SiH2CH3 adsorbed on the Cl-precovered (8.0 nm⁻²), Si-terminated (112) surface of tetragonal WSi2, slab area 1.24 × 10⁻¹⁴ cm² per cell
functional: rev-vdW-DF2
remark: the surface itself rearranges; the layer rearranges into a higher form than its reference, and a lower one may exist; the layer has a lower arrangement that the search missed; may include a further rebuilding of the surface
shortest Si(adsorbate)–Si(surface) bond length: 2.40 Å
intramolecular C–H bond length of the adsorbed species: 1.10 Å
intramolecular C–Si bond length of the adsorbed species: 1.87 Å
intramolecular Si–H bond length of the adsorbed species: 1.49 Å

atomic Si adsorbed on Ru/Si-terminated CsCl-type RuSi(110) precovered with 14.4 Si per nm², 0.97 nm² cell
functional: rev-vdW-DF2
remark: the surface itself rearranges; an adsorbed state may be short-lived
shortest Si(adsorbate)–Si(surface) bond length: 2.31 Å

SiH2Cl adsorbed on the F-precovered (16.9 nm⁻²), Si-terminated (112) surface of tetragonal MoSi2, slab area 1.24 × 10⁻¹⁴ cm² per cell
functional: rev-vdW-DF2
remark: the surface itself rearranges; the layer rearranges into a higher form than its reference, and a lower one may exist; the layer has a lower arrangement that the search missed; may include a further rebuilding of the surface
shortest Si(adsorbate)–Si(surface) bond length: 2.39 Å
intramolecular Si–H bond length of the adsorbed species: 1.49 Å
intramolecular Si–Cl bond length of the adsorbed species: 2.05 Å

SiHCl2 adsorbed on a silicon-terminated NbSi2(10-12) slab precovered with 11.7 fluorine atoms per nm², slab area 1.53 × 10⁻¹⁴ cm² per cell
functional: rev-vdW-DF2
remark: the surface itself rearranges; the layer has a lower arrangement that the search missed; may include a further rebuilding of the surface
shortest Si(adsorbate)–Si(surface) bond length: 2.34 Å
closest Cl(ads)–Nb(surf) contact: 2.76 Å
longest intra-adsorbate Cl-Si bond length: 2.15 Å
intramolecular Si–H bond length of the adsorbed species: 1.49 Å